{"formula": "Ni-Ru-Zn compound Ni4RuZn5", "sg": "No. 47", "xc": "DFT-r2SCAN", "mean Bader basin volume (Ni) [Å³]": 12.0, "mean Bader basin volume (Ru) [Å³]": 16.1, "mean Bader basin volume (Zn) [Å³]": 11.1}
{"formula": "BiGa2IrO8", "sg": "Cmmm", "xc": "DFT-r2SCAN", "quadrupole coupling size (Ga) [MHz]": 10.9, "highest NQR line (Ga) [MHz]": 6.16}
{"formula": "Nb-Ir-Au compound Nb12IrAu3", "sg": "No. 47", "xc": "DFT-r2SCAN", "permittivity at 633 nm (ε1)": -7.3, "permittivity at 633 nm (ε2)": 34}
{"formula": "Cs2Rb2HgSb2 (cesium rubidium mercury antimonide)", "sg": "No. 166", "xc": "r2SCAN+rVV10", "volume [Å³/atom]": 50}